tantalum oxynitride (space group Pca2$_{1}$, No. 29) was studied in rev-vdW-DF2, where its heat of formation equals -2.04 eV per atom. SnSb$_{5}$Te$_{4}$ (space group I4/mmm, No. 139) was studied in r²SCAN+rVV10, where its heat of formation equals 0.00 eV per atom. Within HSE06, FrNb$_{3}$O$_{8}$ (space group R$\bar{3}$c, No. 167) is found to have a heat of formation of -2.65 eV per atom. SbO2 (space group Pna21) was studied in r²SCAN, where its heat of formation equals -1.50 eV per atom. Measurements on it find a formation enthalpy of -907.5 kJ/mol for Sb2O4 (cervantite, 298.15 K). Within r²SCAN, RbB2PO6 (space group I-42d) is found to have a heat of formation of -2.52 eV per atom. Within r²SCAN+rVV10, Ba2MnTe6 (space group Amm2) is found to have a heat of formation of -1.01 eV per atom. VRu (space group Pmma, No. 51) was studied in r²SCAN, where its heat of formation equals -0.32 eV per atom. CaPr$_{2}$Y$_{2}$Zn$_{3}$ (space group P4/mmm, No. 123) was studied in r²SCAN, where its heat of formation equals -0.26 eV per atom. Within r²SCAN+rVV10, CuAsS$_{2}$ (space group R$\bar{3}$, No. 148) is found to have a heat of formation of -0.17 eV per atom. CdZnInOF₅ (space group P2₁/c) was studied in r²SCAN+rVV10, where its heat of formation equals -2.45 eV per atom. CoAsTe (space group Pbca) was studied in r²SCAN+rVV10, where its heat of formation equals -0.26 eV per atom. Within r²SCAN, SrNi$_{2}$Ge (space group Pmmn, No. 59) is found to have a heat of formation of -0.42 eV per atom. Sr$_{2}$H$_{2}$O (space group P$\bar{3}$m1, No. 164) was studied in HSE06, where its heat of formation equals -1.41 eV per atom. Within r²SCAN, Mg2RhPdIn2 (space group P-4m2) is found to have a heat of formation of -0.52 eV per atom. Within HSE06, MgGaON (space group Pca2$_{1}$, No. 29) is found to have a heat of formation of -1.56 eV per atom. K5Cu3O4 (space group Cmc21) was studied in r²SCAN+U, where its heat of formation equals -1.16 eV per atom. Within PBEsol, ZrTa2Nb5 (space group I4/mmm) is found to have a heat of formation of 0.05 eV per atom. CoAlO$_{3}$ (space group R$\bar{3}$, No. 148) was studied in r²SCAN+U+rVV10, where its heat of formation equals -2.26 eV per atom. Within r²SCAN, ScAl$_{18}$N$_{17}$ (space group P3m1, No. 156) is found to have a heat of formation of -1.52 eV per atom. Within optB86b-vdW, TiGeTe (space group P4/nmm, No. 129) is found to have a heat of formation of -0.60 eV per atom. InSn$_{4}$Bi$_{4}$Sb$_{3}$ (space group P3m1, No. 156) was studied in r²SCAN+rVV10, where its heat of formation equals 0.01 eV per atom. LaY3BiTe3 (space group Pm-3m) was studied in r²SCAN, where its heat of formation equals -1.50 eV per atom. Bi$_{2}$Zn$_{3}$O$_{6}$ (space group I$\bar{4}$3m, No. 217) was studied in r²SCAN, where its heat of formation equals -1.39 eV per atom. wurtzite beryllium telluride was studied in r²SCAN, where its heat of formation equals -0.46 eV per atom. LaSnSe (space group P4/nmm, No. 129) was studied in rev-vdW-DF2, where its heat of formation equals -1.40 eV per atom. Within r²SCAN+rVV10, GST124 (space group R3m, No. 160) is found to have a heat of formation of -0.10 eV per atom. Experiment gives GeSb2Te4 (phase not stated) a formation enthalpy of -92 kJ/mol, or -0.136 eV/atom. Sc₈Sb₂TeSeI₈ (space group P2/m) was studied in r²SCAN, where its heat of formation equals -1.36 eV per atom. Within r²SCAN, ZrNbAl$_{6}$ (space group Fm$\bar{3}$m, No. 225) is found to have a heat of formation of -0.40 eV per atom. SrPtPH (space group P2$_{1}$3, No. 198) was studied in r²SCAN+rVV10, where its heat of formation equals -0.88 eV per atom. Within PBEsol, sodium aluminate (space group P2$_{1}$/c, No. 14) is found to have a heat of formation of -2.58 eV per atom. Measurements on NaAlO2 (Pna21) find a formation enthalpy of -1137.3 kJ/mol, or -2.9468 eV/atom (298 K). Ti$_{3}$Ta$_{2}$V$_{4}$WO$_{20}$ (space group Cmm2, No. 35) was studied in r²SCAN+U, where its heat of formation equals -2.89 eV per atom. Within HSE06, Cs28HgZn7P14 (space group R-3) is found to have a heat of formation of -0.38 eV per atom.